We ran DFT-HSE06 on GaPt2SrTi (space group I-4m2) (under biaxial strain of -1% in the (001) plane) and found that its density of states within about 0.2 eV of the Fermi level is 0.735 states/eV per atom, its energy relative to the unstrained cell is 1.618 meV/atom and its mean in-plane stress, positive in tension is -1.122 GPa.
When B2BaPt3 (space group P6/mmm) is calculated with DFT-r2SCAN, the resistivity times mean free path, ρλ (along c) is 9.080 10⁻¹⁶ Ω m².